According to r2SCAN meta-GGA, wurtzite GaN with 4.17% Gd on the cation sublattice (zero stress, one Ga46Gd2N48 special quasirandom structure (SQS)) (remark: not checked against measurements) has a √(C33^D/ρ) of 7.72 km s⁻¹.
At the r2SCAN meta-GGA level, wurtzite AlN with 4.17% B on the cation sublattice ((0001) film, biaxial strain ε = 0%, one quasi-random cation arrangement in an Al46B2N48 cell) (remark: not checked against measurements) shows a √(C33^D/ρ) of 11.26 km s⁻¹.
According to DFT-LDA, wurtzite Al0.67Sc0.33N with 16.7% B on the cation sublattice ((0001) film, biaxial strain ε = +3%, one quasi-random cation arrangement in an Al24Sc16B8N48 cell) (remark: not checked against measurements) has a √(C33^D/ρ) of 7.93 km s⁻¹.
At the DFT-LDA level, wurtzite-phase AlN in which 25% of the cations are replaced by magnesium and 25% by hafnium, with every second basal cation layer left undoped (fully relaxed Al24Mg12Hf12N48 supercell) shows a √(C33^D/ρ) of 6.48 km s⁻¹.
According to GGA-PBEsol, wurtzite AlN with Ca on 16.7% of the cation sites and Si on 16.7% of the cation sites ((0001) film at +2% biaxial strain, one quasi-random Al32Ca8Si8N48 cell) (remark: not checked against measurements) has a √(C33^D/ρ) of 9.24 km s⁻¹.
At the HSE06 hybrid DFT level, wurtzite GaN with Sc on 33.3% of the cation sites, with the dopants filling adjacent basal planes in turn (stress-free, Ga32Sc16N48 cell) (remark: not checked against measurements) shows a √(C33^D/ρ) of 7.69 km s⁻¹.
According to r2SCAN+rVV10, wurtzite AlN with In on 33.3% of the cation sites ((0001) film at -2% biaxial strain, one quasi-random Al32In16N48 cell) (remark: not checked against measurements) has a √(C33^D/ρ) of 8.79 km s⁻¹.
At the HSE06 hybrid DFT level, wz-GaN:Zn,Hf with 4.17% Zn and 4.17% Hf as percentages of all cation sites (zero stress, one Ga44Zn2Hf2N48 special quasirandom structure (SQS)) (remark: not checked against measurements) shows a √(C33^D/ρ) of 7.73 km s⁻¹.
At the r2SCAN meta-GGA level, wz-AlN:Mg,Zr with 8.33% Mg and 8.33% Zr as percentages of all cation sites ((0001) film, biaxial strain ε = +2%, one quasi-random cation arrangement in an Al40Mg4Zr4N48 cell) (remark: not checked against measurements) shows a √(C33^D/ρ) of 9.41 km s⁻¹.
According to DFT-LDA, wz-GaN:Ca,Ge with 25% Ca and 25% Ge as percentages of all cation sites (zero stress, one Ga24Ca12Ge12N48 special quasirandom structure (SQS)) (remark: not checked against measurements) has a √(C33^D/ρ) of 6.98 km s⁻¹.
According to r2SCAN+rVV10, wurtzite GaN ((0001) film at -3% biaxial strain) (remark: not checked against measurements) has a √(C33^D/ρ) of 8.60 km s⁻¹.
According to r2SCAN+rVV10, Si-substituted wurtzite Al0.75Sc0.25N (cation-site fraction 6.25%) with compensating cation vacancies (cation-site fraction 2.08%) ((0001) film, biaxial strain ε = -1%, one quasi-random cation arrangement in an Al32Sc12Si3N48 cell) (remark: not checked against measurements) has a √(C33^D/ρ) of 9.44 km s⁻¹.
At the r2SCAN meta-GGA level, wurtzite AlN with Li on 12.5% of the cation sites and Hf on 25% of the cation sites (stress-free, one quasi-random Al30Hf12Li6N48 cell) shows a √(C33^D/ρ) of 6.50 km s⁻¹.
At the GGA-PBEsol level, wurtzite Al0.83Sc0.17N with 4.17% Y on the cation sublattice (zero stress, one Al38Sc8Y2N48 special quasirandom structure (SQS)) shows a √(C33^D/ρ) of 9.17 km s⁻¹.
At the r2SCAN meta-GGA level, wurtzite AlN with Ga on 83.3% of the cation sites (stress-free, one quasi-random Ga40Al8N48 cell) shows a √(C33^D/ρ) of 8.49 km s⁻¹.
According to r2SCAN meta-GGA, wurtzite Al0.67Sc0.33N with Be on 8.33% of the cation sites and O on 8.33% of the anion sites (stress-free, one quasi-random Al28Sc16Be4N44O4 cell) has a √(C33^D/ρ) of 8.60 km s⁻¹.